DFT results

When the vacancy-carbon pair (VN–CN) in c-BN (charge +1, spin 1/2, about Cs symmetry, nucleus: B with 1 C at 1.49 Å and 2 N at 1.50 Å, 2.94 Å from the atom with the most spin) is calculated with r²SCAN on HSE06 geometries (remark: in a test radical the isotropic part was over 25% off the all-electron value), the ¹¹B isotropic HFCC is 8.34 MHz and the b(¹¹B) (A∥ = a + 2b) is 4.72 MHz.